According to r2SCAN+rVV10, GaN in the wurtzite structure ((0001) epitaxial film, in-plane biaxial strain 0%) has a volume per cation site of 22.61 Å³, a c/a ratio of 1.629, a mean internal parameter u of 0.3767 and a mean in-plane stress (positive if tensile) of -0.1 GPa.
According to r2SCAN+rVV10, magnesium-doped wurtzite ZnO (66.7% of cation sites) ((0001) film, in-plane biaxial strain 0%, a single quasi-random Mg32Zn16O48 configuration) has a volume per cation site of 23.44 Å³, a c/a ratio of 1.566, a mean internal parameter u of 0.3881 and a mean in-plane stress (positive if tensile) of 0.0 GPa.
According to r2SCAN+rVV10, scandium-doped Hf0.5Zr0.5O2 in the polar Pca2_1 phase, Sc on 6.25% of cation sites with compensating V_O on 1.56% of O sites ((111) film, in-plane biaxial strain +2%, a single quasi-random Hf15Zr15Sc2O63 configuration) has a volume per cation site of 34.25 Å³, a mean polar displacement of the anions from their fluorite sites of 0.250 Å and a mean in-plane stress (positive if tensile) of 6.3 GPa.
At the r2SCAN+rVV10 level, lanthanum-doped ZrO2 in the polar Pca2_1 phase, La on 6.25% of cation sites with compensating V_O on 1.56% of O sites (stress-free, one Zr30La2O63 SQS, homogeneous ferroelectric reversal, oxygen shifting across the cation planes via the Pbcm phase) shows a volume per cation site (at the transition state) of 33.85 Å³ and a calculated band gap (at the transition state) of 3.8 eV.